DFT results

MACE-MPA-0 (machine-learned potential) gives Li2TiCrSe4 (space group P2/m, No. 10) a formation energy from the elements of -1.01 eV per atom.

r²SCAN+D3(BJ) gives HfTiZr2S2Se6 (space group Pm) (1 + 1 superlattice) a formation energy from the elements of -1.57 eV per atom.

HSE06 predicts that CaMgPb2P4 (space group I-4) (3 + 3 superlattice) has a formation energy from the elements of -0.21 eV per atom.

r²SCAN+rVV10 predicts that AgIn3Sb2Se2 (space group P-4m2) (remark: doubtful: it includes the strain energy of another functional's geometry) has a formation energy from the elements of -0.31 eV per atom.

PBEsol gives ordered Ga0.5In0.5O (space group R-3m, No. 166) a formation energy from the elements of -1.19 eV per atom.

MS0 gives NbW3 (space group Immm, No. 71) (remark: doubtful: it includes the strain energy of another functional's geometry) a formation energy from the elements of -0.07 eV per atom.

SG4 predicts that MgGeSbAs (space group I2_12_12_1, No. 24) (3 + 3 superlattice) has a formation energy from the elements of -0.07 eV per atom.

optPBE-vdW predicts that ZrNi2Si2 (space group I4/mmm, No. 139) has a formation energy from the elements of -0.76 eV per atom.

PET-MAD-S 1.6 (machine-learned potential) predicts that Zr6Ge2N (space group P-31m) has a formation energy from the elements of -0.62 eV per atom.

r2SCAN predicts that ordered InAl0.5Ga0.5Se3 (space group R3m, No. 160) (1 + 1 superlattice) (remark: doubtful: it includes the strain energy of another functional's geometry) has a formation energy from the elements of -0.75 eV per atom.

PBEsol predicts that HfZrAl (space group Amm2, No. 38) (1 + 1 superlattice) has a formation energy from the elements of -0.28 eV per atom.

HSE06 gives AuCu2 (space group Cmcm, No. 63) (remark: doubtful: it includes the strain energy of another functional's geometry) a formation energy from the elements of -0.06 eV per atom.

LDA gives a sheet of GaAlSeS a formation energy from the elements of -0.74 eV per atom.

r2SCAN gives CsBiS2 (space group R3m) a formation energy from the elements of -0.91 eV per atom.

HSE06 gives TlInSn2Bi2 (space group Pm, No. 6) (2 + 2 superlattice) (remark: doubtful: it includes the strain energy of another functional's geometry) a formation energy from the elements of 0.12 eV per atom.

r2SCAN gives Bi2TaVO8 (space group I-4m2, No. 119) (1 + 1 superlattice) a formation energy from the elements of -2.21 eV per atom.

MACE-MPA-0 (machine-learned potential) gives ordered Nb2Co2In0.5Ga0.5 (space group P4/m, No. 83) (1 + 1 superlattice) a formation energy from the elements of -0.19 eV per atom.

r2SCAN predicts that Y4Ru2Zn2BC (space group Pmma) (2 + 2 superlattice) has a formation energy from the elements of -0.42 eV per atom.

vdW-DF-C09 gives ordered Hf0.5Zr0.5GeSe4 (space group I-4, No. 82) (remark: doubtful: it includes the strain energy of another functional's geometry) a formation energy from the elements of -0.67 eV per atom.

r2SCAN gives CuAgP2N4 (space group I-4, No. 82) (1 + 1 superlattice) (remark: doubtful: two programs disagree under PBEsol) a formation energy from the elements of -0.24 eV per atom.

HSE06 gives FeCoPt6 (space group Fm-3m, No. 225) (1 + 1 superlattice) (remark: doubtful: it includes the strain energy of another functional's geometry) a formation energy from the elements of -0.42 eV per atom.

PBEsol predicts that NaAgCu2Zr2S6 (space group C2/m, No. 12) (2 + 2 superlattice) has a formation energy from the elements of -1.04 eV per atom.

r2SCAN gives Zr4SiGe (space group P4/mbm) (2 + 2 superlattice) a formation energy from the elements of -0.83 eV per atom.

r2SCAN gives YHf2C3 (space group P-3m1) a formation energy from the elements of -0.84 eV per atom.

r2SCAN gives SrPtSnSiGe (space group P4mm, No. 99) (2 + 2 superlattice) a formation energy from the elements of -0.64 eV per atom.

r²SCAN+D3(BJ) gives MoAs2 (space group Cmc2_1, No. 36) a formation energy from the elements of -0.28 eV per atom.

r2SCAN predicts that MgPtGa (space group P6_3/mmc, No. 194) has a formation energy from the elements of -0.74 eV per atom.

SG4 gives KInSb (space group C2/m, No. 12) (remark: doubtful: it includes the strain energy of another functional's geometry) a formation energy from the elements of -0.29 eV per atom.

PBEsol predicts that Fe3AlSiGe (space group Pmma) (2 + 2 superlattice) has a formation energy from the elements of -0.39 eV per atom.

PBEsol predicts that TaRh (space group P4/mmm, No. 123) has a formation energy from the elements of -0.48 eV per atom.

HSE06 gives CaCoAuSi2 (space group I-4m2, No. 119) (remark: doubtful) a formation energy from the elements of -0.50 eV per atom.

HSE06 predicts that Hf2RuRh (space group P4/mmm, No. 123) (1 + 1 superlattice) (remark: doubtful: it includes the strain energy of another functional's geometry) has a formation energy from the elements of -1.03 eV per atom.